Relaxed structures from a DFT study of adsorbed atomic F on the (111) surface of Al (Fm-3m); unreconstructed, with the B step (close-packed, with a triangular microfacet), on the vicinal (332) surface with terraces 13.1 Å wide, one F per 8.5 Å of step

They can include metastable forms, forms that only their symmetry keeps from distorting, and reference structures, such as a clean host or a free molecule. Many lattices were held, and may come from another functional.

A slab (81 Al and 1 F atoms), relaxed in PBEsol with the first 39 atoms held:
82
Lattice="8.522 0 0 0 13.3239 0 0 0 25.1" pbc="T T F"
Al 1.42 8.479 5.483
Al 4.261 8.479 5.483
Al 7.102 8.479 5.483
Al 0 10.901 5.911
Al 2.841 10.901 5.911
Al 5.681 10.901 5.911
Al 1.42 0 6.339
Al 4.261 0 6.339
Al 7.102 0 6.339
Al 0 2.423 6.768
Al 2.841 2.423 6.768
Al 5.681 2.423 6.768
Al 1.42 4.845 7.196
Al 4.261 4.845 7.196
Al 7.102 4.845 7.196
Al 0 7.268 7.624
Al 2.841 7.268 7.624
Al 5.681 7.268 7.624
Al 1.42 9.69 8.052
Al 4.261 9.69 8.052
Al 7.102 9.69 8.052
Al 0 12.113 8.481
Al 2.841 12.113 8.481
Al 5.681 12.113 8.481
Al 1.42 1.211 8.909
Al 4.261 1.211 8.909
Al 7.102 1.211 8.909
Al 0 3.634 9.337
Al 2.841 3.634 9.337
Al 5.681 3.634 9.337
Al 1.42 6.056 9.765
Al 4.261 6.056 9.765
Al 7.102 6.056 9.765
Al 0 8.479 10.194
Al 2.841 8.479 10.194
Al 5.681 8.479 10.194
Al 1.42 10.901 10.622
Al 4.261 10.901 10.622
Al 7.102 10.901 10.622
Al 0 13.314 11.031
Al 2.841 13.314 11.031
Al 5.681 13.314 11.037
Al 1.42 2.426 11.431
Al 4.261 2.415 11.442
Al 7.101 2.415 11.442
Al 5.681 4.849 11.905
Al -0.001 4.856 11.906
Al 2.841 4.856 11.906
Al 1.42 7.255 12.331
Al 4.261 7.258 12.334
Al 7.102 7.258 12.334
Al 0.004 9.674 12.746
Al 2.837 9.674 12.746
Al 5.681 9.666 12.748
Al 1.42 12.107 13.213
Al 4.26 12.082 13.175
Al 7.102 12.082 13.175
Al 0.016 1.152 13.583
Al 2.825 1.152 13.583
Al 5.681 1.162 13.578
Al 1.42 3.585 13.971
Al 4.261 3.581 13.973
Al 7.101 3.581 13.973
Al 2.842 6.071 14.543
Al 8.521 6.071 14.543
Al 5.681 6.069 14.55
Al 1.42 8.462 14.922
Al 4.26 8.468 14.93
Al 7.103 8.468 14.93
Al 5.681 10.84 15.34
Al 0.001 10.851 15.332
Al 2.84 10.851 15.332
Al 4.257 13.232 15.739
Al 7.106 13.232 15.739
Al 0.01 2.258 16.116
Al 2.831 2.258 16.116
Al 5.681 2.267 16.142
Al 1.42 13.123 16.333
Al 1.42 4.634 16.514
Al 4.256 4.623 16.519
Al 7.107 4.623 16.519
F 1.42 12.826 18.001

A slab (81 Al and 1 F atoms), relaxed in PBEsol with the first 39 atoms held:
82
Lattice="8.522 0 0 0 13.3239 0 0 0 25.1" pbc="T T F"
Al 1.42 8.479 5.483
Al 4.261 8.479 5.483
Al 7.102 8.479 5.483
Al 0 10.901 5.911
Al 2.841 10.901 5.911
Al 5.681 10.901 5.911
Al 1.42 0 6.339
Al 4.261 0 6.339
Al 7.102 0 6.339
Al 0 2.423 6.768
Al 2.841 2.423 6.768
Al 5.681 2.423 6.768
Al 1.42 4.845 7.196
Al 4.261 4.845 7.196
Al 7.102 4.845 7.196
Al 0 7.268 7.624
Al 2.841 7.268 7.624
Al 5.681 7.268 7.624
Al 1.42 9.69 8.052
Al 4.261 9.69 8.052
Al 7.102 9.69 8.052
Al 0 12.113 8.481
Al 2.841 12.113 8.481
Al 5.681 12.113 8.481
Al 1.42 1.211 8.909
Al 4.261 1.211 8.909
Al 7.102 1.211 8.909
Al 0 3.634 9.337
Al 2.841 3.634 9.337
Al 5.681 3.634 9.337
Al 1.42 6.056 9.765
Al 4.261 6.056 9.765
Al 7.102 6.056 9.765
Al 0 8.479 10.194
Al 2.841 8.479 10.194
Al 5.681 8.479 10.194
Al 1.42 10.901 10.622
Al 4.261 10.901 10.622
Al 7.102 10.901 10.622
Al 0 13.313 11.047
Al 2.836 13.316 11.038
Al 5.686 13.316 11.038
Al 1.418 2.426 11.444
Al 4.261 2.43 11.428
Al 7.104 2.426 11.444
Al 0 4.855 11.911
Al 2.838 4.854 11.905
Al 5.684 4.854 11.905
Al 1.419 7.26 12.332
Al 4.261 7.265 12.333
Al 7.103 7.26 12.332
Al 0 9.666 12.74
Al 2.838 9.682 12.753
Al 5.684 9.682 12.753
Al 1.407 12.094 13.214
Al 4.261 12.112 13.172
Al 7.115 12.094 13.214
Al 0 1.167 13.591
Al 2.855 1.197 13.566
Al 5.667 1.197 13.566
Al 1.422 3.597 13.987
Al 4.261 3.616 13.981
Al 7.1 3.597 13.987
Al 0 6.092 14.543
Al 2.84 6.089 14.543
Al 5.682 6.089 14.543
Al 1.428 8.483 14.934
Al 4.261 8.485 14.917
Al 7.094 8.483 14.934
Al 2.857 10.871 15.319
Al 5.665 10.871 15.319
Al 0 10.796 15.362
Al 1.503 13.308 15.743
Al 7.019 13.308 15.743
Al 4.261 13.275 15.761
Al 0 2.299 16.144
Al 2.852 2.325 16.149
Al 5.67 2.325 16.149
Al 1.415 4.678 16.528
Al 4.261 4.699 16.53
Al 7.107 4.678 16.528
F 0 12.088 16.774

A slab (81 Al and 1 F atoms), relaxed in PBEsol with the first 39 atoms held:
82
Lattice="8.522 0 0 0 13.3239 0 0 0 25.1" pbc="T T F"
Al 1.42 8.479 5.483
Al 4.261 8.479 5.483
Al 7.102 8.479 5.483
Al 0 10.901 5.911
Al 2.841 10.901 5.911
Al 5.681 10.901 5.911
Al 1.42 0 6.339
Al 4.261 0 6.339
Al 7.102 0 6.339
Al 0 2.423 6.768
Al 2.841 2.423 6.768
Al 5.681 2.423 6.768
Al 1.42 4.845 7.196
Al 4.261 4.845 7.196
Al 7.102 4.845 7.196
Al 0 7.268 7.624
Al 2.841 7.268 7.624
Al 5.681 7.268 7.624
Al 1.42 9.69 8.052
Al 4.261 9.69 8.052
Al 7.102 9.69 8.052
Al 0 12.113 8.481
Al 2.841 12.113 8.481
Al 5.681 12.113 8.481
Al 1.42 1.211 8.909
Al 4.261 1.211 8.909
Al 7.102 1.211 8.909
Al 0 3.634 9.337
Al 2.841 3.634 9.337
Al 5.681 3.634 9.337
Al 1.42 6.056 9.765
Al 4.261 6.056 9.765
Al 7.102 6.056 9.765
Al 0 8.479 10.194
Al 2.841 8.479 10.194
Al 5.681 8.479 10.194
Al 1.42 10.901 10.622
Al 4.261 10.901 10.622
Al 7.102 10.901 10.622
Al 0 0.008 11.034
Al 2.847 13.318 11.034
Al 5.675 13.318 11.034
Al 1.425 2.428 11.437
Al 7.097 2.428 11.437
Al 4.261 2.431 11.452
Al 0 4.837 11.873
Al 2.839 4.874 11.926
Al 5.683 4.874 11.926
Al 1.417 7.275 12.36
Al 4.261 7.271 12.362
Al 7.105 7.275 12.36
Al 0 9.654 12.812
Al 2.845 9.68 12.751
Al 5.677 9.68 12.751
Al 1.435 12.112 13.157
Al 4.261 12.091 13.182
Al 7.087 12.112 13.157
Al 0 1.187 13.581
Al 2.854 1.176 13.597
Al 5.668 1.176 13.597
Al 1.441 3.562 13.984
Al 4.261 3.606 14.009
Al 7.081 3.562 13.984
Al 0 5.921 14.415
Al 2.832 6.111 14.59
Al 5.69 6.111 14.59
Al 1.437 8.499 15.016
Al 4.261 8.496 14.976
Al 7.085 8.499 15.016
Al 2.833 10.87 15.347
Al 5.689 10.87 15.347
Al 0 10.993 15.277
Al 1.44 13.285 15.76
Al 4.261 13.255 15.775
Al 7.082 13.285 15.76
Al 0 2.274 16.164
Al 2.85 2.3 16.179
Al 5.672 2.3 16.179
F 0 8.152 16.245
Al 1.409 4.645 16.525
Al 7.113 4.645 16.525
Al 4.261 4.672 16.557

A slab (81 Al and 1 F atoms), relaxed in PBEsol with the first 39 atoms held:
82
Lattice="8.522 0 0 0 13.3239 0 0 0 25.1" pbc="T T F"
Al 1.42 8.479 5.483
Al 4.261 8.479 5.483
Al 7.102 8.479 5.483
Al 0 10.901 5.911
Al 2.841 10.901 5.911
Al 5.681 10.901 5.911
Al 1.42 0 6.339
Al 4.261 0 6.339
Al 7.102 0 6.339
Al 0 2.423 6.768
Al 2.841 2.423 6.768
Al 5.681 2.423 6.768
Al 1.42 4.845 7.196
Al 4.261 4.845 7.196
Al 7.102 4.845 7.196
Al 0 7.268 7.624
Al 2.841 7.268 7.624
Al 5.681 7.268 7.624
Al 1.42 9.69 8.052
Al 4.261 9.69 8.052
Al 7.102 9.69 8.052
Al 0 12.113 8.481
Al 2.841 12.113 8.481
Al 5.681 12.113 8.481
Al 1.42 1.211 8.909
Al 4.261 1.211 8.909
Al 7.102 1.211 8.909
Al 0 3.634 9.337
Al 2.841 3.634 9.337
Al 5.681 3.634 9.337
Al 1.42 6.056 9.765
Al 4.261 6.056 9.765
Al 7.102 6.056 9.765
Al 0 8.479 10.194
Al 2.841 8.479 10.194
Al 5.681 8.479 10.194
Al 1.42 10.901 10.622
Al 4.261 10.901 10.622
Al 7.102 10.901 10.622
Al 2.844 0.005 11.047
Al 8.518 0.005 11.047
Al 5.681 13.322 11.051
Al 4.264 2.429 11.44
Al 7.098 2.429 11.44
Al 1.42 2.438 11.452
Al 0.007 4.849 11.917
Al 2.833 4.849 11.917
Al 5.681 4.859 11.914
Al 1.42 7.275 12.324
Al 4.265 7.263 12.323
Al 7.098 7.263 12.323
Al 2.846 9.684 12.742
Al 8.517 9.684 12.742
Al 5.681 9.682 12.758
Al 1.42 12.085 13.138
Al 4.26 12.11 13.188
Al 7.103 12.11 13.188
Al 2.844 1.204 13.61
Al 5.681 1.184 13.615
Al 8.518 1.204 13.61
Al 4.266 3.601 13.985
Al 7.097 3.601 13.985
Al 1.42 3.582 14.078
Al 2.858 6.114 14.494
Al 8.505 6.114 14.494
Al 5.681 6.091 14.551
Al 1.42 8.481 14.921
Al 4.273 8.488 14.925
Al 7.09 8.488 14.925
Al 2.854 10.836 15.327
Al 8.509 10.836 15.327
Al 5.681 10.881 15.359
Al 1.42 13.164 15.64
Al 4.241 13.276 15.785
Al 7.122 13.276 15.785
Al 5.681 2.305 16.185
Al 0.002 2.31 16.276
Al 2.839 2.31 16.276
Al 4.243 4.676 16.512
Al 7.12 4.676 16.512
Al 1.42 4.892 16.478
F 1.42 2.091 17.561

A slab (81 Al and 1 F atoms), relaxed in PBEsol with the first 39 atoms held:
82
Lattice="8.522 0 0 0 13.3239 0 0 0 25.1" pbc="T T F"
Al 1.42 8.479 5.483
Al 4.261 8.479 5.483
Al 7.102 8.479 5.483
Al 0 10.901 5.911
Al 2.841 10.901 5.911
Al 5.681 10.901 5.911
Al 1.42 0 6.339
Al 4.261 0 6.339
Al 7.102 0 6.339
Al 0 2.423 6.768
Al 2.841 2.423 6.768
Al 5.681 2.423 6.768
Al 1.42 4.845 7.196
Al 4.261 4.845 7.196
Al 7.102 4.845 7.196
Al 0 7.268 7.624
Al 2.841 7.268 7.624
Al 5.681 7.268 7.624
Al 1.42 9.69 8.052
Al 4.261 9.69 8.052
Al 7.102 9.69 8.052
Al 0 12.113 8.481
Al 2.841 12.113 8.481
Al 5.681 12.113 8.481
Al 1.42 1.211 8.909
Al 4.261 1.211 8.909
Al 7.102 1.211 8.909
Al 0 3.634 9.337
Al 2.841 3.634 9.337
Al 5.681 3.634 9.337
Al 1.42 6.056 9.765
Al 4.261 6.056 9.765
Al 7.102 6.056 9.765
Al 0 8.479 10.194
Al 2.841 8.479 10.194
Al 5.681 8.479 10.194
Al 1.42 10.901 10.622
Al 4.261 10.901 10.622
Al 7.102 10.901 10.622
Al 0.001 13.317 11.04
Al 2.84 13.317 11.04
Al 5.681 13.312 11.039
Al 1.42 2.418 11.438
Al 4.259 2.42 11.439
Al 7.104 2.42 11.439
Al 0.004 4.856 11.898
Al 2.836 4.856 11.898
Al 5.681 4.855 11.899
Al 4.264 7.259 12.321
Al 7.099 7.259 12.321
Al 1.42 7.281 12.361
Al 5.681 9.676 12.745
Al 0.016 9.66 12.766
Al 2.824 9.66 12.766
Al 1.42 12.084 13.181
Al 4.26 12.081 13.177
Al 7.102 12.081 13.177
Al 2.842 1.164 13.585
Al 5.681 1.165 13.588
Al 8.521 1.164 13.585
Al 1.42 3.581 13.973
Al 4.263 3.588 13.974
Al 7.1 3.588 13.974
Al 2.85 6.075 14.502
Al 5.681 6.069 14.529
Al 8.512 6.075 14.502
Al 4.264 8.471 14.906
Al 7.099 8.471 14.906
Al 0.005 10.848 15.334
Al 2.836 10.848 15.334
Al 5.681 10.852 15.346
Al 1.42 8.383 15.435
Al 1.42 13.246 15.763
Al 4.259 13.244 15.767
Al 7.103 13.244 15.767
Al 0.004 2.287 16.151
Al 2.837 2.287 16.151
Al 5.681 2.284 16.151
Al 1.42 4.688 16.504
Al 4.258 4.658 16.51
Al 7.104 4.658 16.51
F 1.42 7.945 17.081

A slab (81 Al and 1 F atoms), relaxed in PBEsol with the first 39 atoms held:
82
Lattice="8.522 0 0 0 13.3239 0 0 0 25.1" pbc="T T F"
Al 1.42 8.479 5.483
Al 4.261 8.479 5.483
Al 7.102 8.479 5.483
Al 0 10.901 5.911
Al 2.841 10.901 5.911
Al 5.681 10.901 5.911
Al 1.42 0 6.339
Al 4.261 0 6.339
Al 7.102 0 6.339
Al 0 2.423 6.768
Al 2.841 2.423 6.768
Al 5.681 2.423 6.768
Al 1.42 4.845 7.196
Al 4.261 4.845 7.196
Al 7.102 4.845 7.196
Al 0 7.268 7.624
Al 2.841 7.268 7.624
Al 5.681 7.268 7.624
Al 1.42 9.69 8.052
Al 4.261 9.69 8.052
Al 7.102 9.69 8.052
Al 0 12.113 8.481
Al 2.841 12.113 8.481
Al 5.681 12.113 8.481
Al 1.42 1.211 8.909
Al 4.261 1.211 8.909
Al 7.102 1.211 8.909
Al 0 3.634 9.337
Al 2.841 3.634 9.337
Al 5.681 3.634 9.337
Al 1.42 6.056 9.765
Al 4.261 6.056 9.765
Al 7.102 6.056 9.765
Al 0 8.479 10.194
Al 2.841 8.479 10.194
Al 5.681 8.479 10.194
Al 1.42 10.901 10.622
Al 4.261 10.901 10.622
Al 7.102 10.901 10.622
Al 0 0.002 11.036
Al 2.838 0.003 11.042
Al 5.684 0.003 11.042
Al 1.422 2.428 11.447
Al 4.261 2.433 11.444
Al 7.1 2.428 11.447
Al 0 4.866 11.893
Al 2.848 4.87 11.912
Al 5.674 4.87 11.912
Al 1.427 7.271 12.335
Al 4.261 7.27 12.34
Al 7.095 7.271 12.335
Al 0 9.685 12.751
Al 2.84 9.686 12.757
Al 5.682 9.686 12.757
Al 1.419 12.097 13.177
Al 4.261 12.098 13.18
Al 7.103 12.097 13.177
Al 0 1.178 13.58
Al 2.845 1.185 13.588
Al 5.677 1.185 13.588
Al 1.427 3.608 13.976
Al 4.261 3.623 14.016
Al 7.095 3.608 13.976
Al 0 6.08 14.479
Al 2.841 6.111 14.566
Al 5.681 6.111 14.566
Al 1.417 8.496 14.928
Al 4.261 8.504 14.947
Al 7.105 8.496 14.928
Al 0 10.876 15.356
Al 2.837 10.875 15.353
Al 5.684 10.875 15.353
Al 1.424 13.273 15.759
Al 4.261 13.266 15.76
Al 7.098 13.273 15.759
Al 0 2.305 16.117
Al 2.837 2.307 16.166
Al 5.685 2.307 16.166
Al 1.44 4.695 16.536
Al 7.082 4.695 16.536
Al 4.261 4.682 16.563
F 0 5.233 17.667

A slab (81 Al and 1 F atoms), relaxed in PBEsol with the first 39 atoms held:
82
Lattice="8.522 0 0 0 13.3239 0 0 0 25.1" pbc="T T F"
Al 1.42 8.479 5.483
Al 4.261 8.479 5.483
Al 7.102 8.479 5.483
Al 0 10.901 5.911
Al 2.841 10.901 5.911
Al 5.681 10.901 5.911
Al 1.42 0 6.339
Al 4.261 0 6.339
Al 7.102 0 6.339
Al 0 2.423 6.768
Al 2.841 2.423 6.768
Al 5.681 2.423 6.768
Al 1.42 4.845 7.196
Al 4.261 4.845 7.196
Al 7.102 4.845 7.196
Al 0 7.268 7.624
Al 2.841 7.268 7.624
Al 5.681 7.268 7.624
Al 1.42 9.69 8.052
Al 4.261 9.69 8.052
Al 7.102 9.69 8.052
Al 0 12.113 8.481
Al 2.841 12.113 8.481
Al 5.681 12.113 8.481
Al 1.42 1.211 8.909
Al 4.261 1.211 8.909
Al 7.102 1.211 8.909
Al 0 3.634 9.337
Al 2.841 3.634 9.337
Al 5.681 3.634 9.337
Al 1.42 6.056 9.765
Al 4.261 6.056 9.765
Al 7.102 6.056 9.765
Al 0 8.479 10.194
Al 2.841 8.479 10.194
Al 5.681 8.479 10.194
Al 1.42 10.901 10.622
Al 4.261 10.901 10.622
Al 7.102 10.901 10.622
Al 5.681 13.321 11.048
Al 0.01 13.313 11.054
Al 2.831 13.313 11.054
Al 1.42 2.438 11.443
Al 4.263 2.427 11.442
Al 7.1 2.427 11.442
Al 2.845 4.861 11.908
Al 5.681 4.867 11.924
Al 8.518 4.861 11.908
Al 1.42 7.253 12.294
Al 4.263 7.28 12.347
Al 7.1 7.28 12.347
Al 2.844 9.707 12.77
Al 5.681 9.692 12.79
Al 8.519 9.707 12.77
Al 4.262 12.104 13.19
Al 7.101 12.104 13.19
Al 1.42 12.077 13.255
Al 2.848 1.206 13.578
Al 5.681 1.184 13.602
Al 8.514 1.206 13.578
Al 1.42 3.621 13.993
Al 4.271 3.607 14.006
Al 7.092 3.607 14.006
Al 2.863 6.059 14.536
Al 8.5 6.059 14.536
Al 5.681 6.119 14.578
Al 1.42 8.372 14.79
Al 4.245 8.511 14.964
Al 7.118 8.511 14.964
Al 5.681 10.877 15.386
Al 2.851 10.878 15.472
Al 8.511 10.878 15.472
Al 1.42 0.067 15.708
Al 4.251 13.276 15.772
Al 7.112 13.276 15.772
Al 2.854 2.343 16.169
Al 5.681 2.304 16.181
Al 8.509 2.343 16.169
Al 1.42 4.702 16.547
Al 4.267 4.693 16.561
Al 7.096 4.693 16.561
F 1.42 10.546 16.719

A slab (81 Al and 1 F atoms), relaxed in PBEsol with the first 39 atoms held:
82
Lattice="8.522 0 0 0 13.3239 0 0 0 25.1" pbc="T T F"
Al 1.42 8.479 5.483
Al 4.261 8.479 5.483
Al 7.102 8.479 5.483
Al 0 10.901 5.911
Al 2.841 10.901 5.911
Al 5.681 10.901 5.911
Al 1.42 0 6.339
Al 4.261 0 6.339
Al 7.102 0 6.339
Al 0 2.423 6.768
Al 2.841 2.423 6.768
Al 5.681 2.423 6.768
Al 1.42 4.845 7.196
Al 4.261 4.845 7.196
Al 7.102 4.845 7.196
Al 0 7.268 7.624
Al 2.841 7.268 7.624
Al 5.681 7.268 7.624
Al 1.42 9.69 8.052
Al 4.261 9.69 8.052
Al 7.102 9.69 8.052
Al 0 12.113 8.481
Al 2.841 12.113 8.481
Al 5.681 12.113 8.481
Al 1.42 1.211 8.909
Al 4.261 1.211 8.909
Al 7.102 1.211 8.909
Al 0 3.634 9.337
Al 2.841 3.634 9.337
Al 5.681 3.634 9.337
Al 1.42 6.056 9.765
Al 4.261 6.056 9.765
Al 7.102 6.056 9.765
Al 0 8.479 10.194
Al 2.841 8.479 10.194
Al 5.681 8.479 10.194
Al 1.42 10.901 10.622
Al 4.261 10.901 10.622
Al 7.102 10.901 10.622
Al 0 0.001 11.035
Al 2.838 13.314 11.047
Al 5.684 13.314 11.047
Al 1.419 2.432 11.439
Al 4.261 2.424 11.438
Al 7.103 2.432 11.439
Al 0 4.863 11.905
Al 2.839 4.865 11.909
Al 5.683 4.865 11.909
Al 1.417 7.269 12.327
Al 4.261 7.267 12.328
Al 7.105 7.269 12.327
Al 2.841 9.682 12.747
Al 5.681 9.682 12.747
Al 0 9.703 12.772
Al 1.397 12.082 13.197
Al 4.261 12.099 13.174
Al 7.125 12.082 13.197
Al 0 1.184 13.579
Al 2.839 1.179 13.581
Al 5.683 1.179 13.581
Al 1.421 3.603 13.982
Al 4.261 3.601 13.982
Al 7.101 3.603 13.982
Al 0 6.095 14.538
Al 2.839 6.101 14.546
Al 5.683 6.101 14.546
Al 1.422 8.507 14.908
Al 4.261 8.492 14.926
Al 7.1 8.507 14.908
Al 2.84 10.87 15.334
Al 5.682 10.87 15.334
Al 1.415 13.269 15.736
Al 7.107 13.269 15.736
Al 4.261 13.272 15.753
Al 0 10.775 15.892
Al 0 2.306 16.153
Al 2.838 2.297 16.155
Al 5.684 2.297 16.155
Al 1.423 4.674 16.521
Al 4.261 4.669 16.518
Al 7.099 4.674 16.521
F 0 10.529 17.567

A slab (81 Al and 1 F atoms), relaxed in PBEsol with the first 39 atoms held:
82
Lattice="8.522 0 0 0 13.3239 0 0 0 25.1" pbc="T T F"
Al 1.42 8.479 5.483
Al 4.261 8.479 5.483
Al 7.102 8.479 5.483
Al 0 10.901 5.911
Al 2.841 10.901 5.911
Al 5.681 10.901 5.911
Al 1.42 0 6.339
Al 4.261 0 6.339
Al 7.102 0 6.339
Al 0 2.423 6.768
Al 2.841 2.423 6.768
Al 5.681 2.423 6.768
Al 1.42 4.845 7.196
Al 4.261 4.845 7.196
Al 7.102 4.845 7.196
Al 0 7.268 7.624
Al 2.841 7.268 7.624
Al 5.681 7.268 7.624
Al 1.42 9.69 8.052
Al 4.261 9.69 8.052
Al 7.102 9.69 8.052
Al 0 12.113 8.481
Al 2.841 12.113 8.481
Al 5.681 12.113 8.481
Al 1.42 1.211 8.909
Al 4.261 1.211 8.909
Al 7.102 1.211 8.909
Al 0 3.634 9.337
Al 2.841 3.634 9.337
Al 5.681 3.634 9.337
Al 1.42 6.056 9.765
Al 4.261 6.056 9.765
Al 7.102 6.056 9.765
Al 0 8.479 10.194
Al 2.841 8.479 10.194
Al 5.681 8.479 10.194
Al 1.42 10.901 10.622
Al 4.261 10.901 10.622
Al 7.102 10.901 10.622
Al 0.002 13.32 11.04
Al 2.839 13.32 11.04
Al 5.681 13.316 11.042
Al 4.254 2.419 11.43
Al 7.108 2.419 11.43
Al 1.42 2.424 11.452
Al 0.006 4.868 11.901
Al 2.835 4.868 11.901
Al 5.681 4.865 11.893
Al 1.42 7.263 12.346
Al 4.255 7.264 12.333
Al 7.107 7.264 12.333
Al 0.001 9.675 12.753
Al 2.84 9.675 12.753
Al 5.681 9.675 12.751
Al 1.42 12.08 13.18
Al 4.257 12.082 13.18
Al 7.106 12.082 13.18
Al 0.009 1.164 13.583
Al 2.832 1.164 13.583
Al 5.681 1.161 13.565
Al 4.262 3.581 13.942
Al 7.101 3.581 13.942
Al 1.42 3.608 13.992
Al 5.681 6.086 14.498
Al 0.005 6.073 14.573
Al 2.836 6.073 14.573
Al 1.42 8.478 14.935
Al 4.261 8.482 14.927
Al 7.102 8.482 14.927
Al 5.681 10.861 15.347
Al 0.002 10.858 15.357
Al 2.838 10.858 15.357
Al 1.42 13.262 15.768
Al 4.251 13.251 15.757
Al 7.111 13.251 15.757
Al 0.006 2.315 16.146
Al 2.834 2.315 16.146
Al 5.681 2.261 16.1
Al 4.303 4.629 16.454
Al 7.06 4.629 16.454
Al 1.42 4.705 16.654
F 1.42 5.382 18.198
